{"formula": "ordered LaGa1.5Al0.5", "sg": "Fmmm, no. 69", "xc": "DFT-r2SCAN", "5d orbital population per La atom (occupied states)": 2.0, "La 5d-band center vs. EF (occupied states) [eV]": -1.65, "4f orbital population per La atom (occupied states)": 0.1, "La 4f-band center vs. EF (occupied states) [eV]": -1.42, "4s orbital population per Ga atom (occupied states)": 1.0, "Ga 4s-band center vs. EF (occupied states) [eV]": -6.62}
{"formula": "Hf2Co2Ir", "sg": "P4/mbm, no. 127", "xc": "DFT-r2SCAN", "5d orbital population per Hf atom (occupied states)": 3.1, "Hf 5d-band center vs. EF (occupied states) [eV]": -2.74, "3d orbital population per Co atom (occupied states)": 7.9, "Co 3d-band center vs. EF (occupied states) [eV]": -2.08, "5d orbital population per Ir atom (occupied states)": 8.0, "Ir 5d-band center vs. EF (occupied states) [eV]": -2.68}
{"formula": "La3Cu2Zn3", "sg": "Cmcm, no. 63", "xc": "DFT-r2SCAN", "5d orbital population per La atom (occupied states)": 2.7, "La 5d-band center vs. EF (occupied states) [eV]": -1.84, "4f orbital population per La atom (occupied states)": 0.2, "La 4f-band center vs. EF (occupied states) [eV]": -1.33, "3d orbital population per Cu atom (occupied states)": 9.7, "Cu 3d-band center vs. EF (occupied states) [eV]": -3.17}
{"formula": "Ni5Cu6", "sg": "C2/m, no. 12", "xc": "DFT-r2SCAN", "3d orbital population per Ni atom (occupied states)": 8.9, "Ni 3d-band center vs. EF (occupied states) [eV]": -1.70, "3d orbital population per Cu atom (occupied states)": 9.8, "Cu 3d-band center vs. EF (occupied states) [eV]": -2.97}
{"formula": "Ba4Rh3NbO12", "sg": "R-3m", "xc": "DFT-r2SCAN", "5p orbital population per Ba atom (occupied states)": 5.9, "Ba 5p-band center vs. EF (occupied states) [eV]": -11.69, "4d orbital population per Rh atom (occupied states)": 7.1, "Rh 4d-band center vs. EF (occupied states) [eV]": -3.65, "4d orbital population per Nb atom (occupied states)": 2.7, "Nb 4d-band center vs. EF (occupied states) [eV]": -4.78}
{"formula": "Sc3TiPt12", "sg": "P4/mmm, no. 123", "xc": "DFT-r2SCAN", "3d orbital population per Sc atom (occupied states)": 1.9, "Sc 3d-band center vs. EF (occupied states) [eV]": -3.15, "3d orbital population per Ti atom (occupied states)": 2.7, "Ti 3d-band center vs. EF (occupied states) [eV]": -3.02, "5d orbital population per Pt atom (occupied states)": 8.9, "Pt 5d-band center vs. EF (occupied states) [eV]": -3.50}
{"formula": "Ag8CuF6", "sg": "P-1, no. 2", "xc": "DFT-r2SCAN", "4d orbital population per Ag atom (occupied states)": 9.9, "Ag 4d-band center vs. EF (occupied states) [eV]": -3.69, "3d orbital population per Cu atom (occupied states)": 9.2, "Cu 3d-band center vs. EF (occupied states) [eV]": -2.98, "2p orbital population per F atom (occupied states)": 5.7, "F 2p-band center vs. EF (occupied states) [eV]": -5.30}
{"formula": "C4H14F4N2O2V", "sg": "P-1, no. 2", "xc": "r2SCAN+rVV10", "2p orbital population per C atom (occupied states)": 2.7, "occupied C 2p band centre relative to the VBM [eV]": -6.77, "2p orbital population per O atom (occupied states)": 4.8, "occupied O 2p band centre relative to the VBM [eV]": -4.66, "2p orbital population per F atom (occupied states)": 5.6, "occupied F 2p band centre relative to the VBM [eV]": -4.87}